First-principles data

According to HSE06+D3(BJ), O_S near the a-HfO$_2$/monolayer MoS$_2$ interface (2.1 Å from interface 1 on the monolayer MoS$_2$ side, 3-fold Mo-coordinated site) (remark: one site in one model; shallow levels aren't counted) has a stable charge across the gap of monolayer MoS2 of 0.00 e.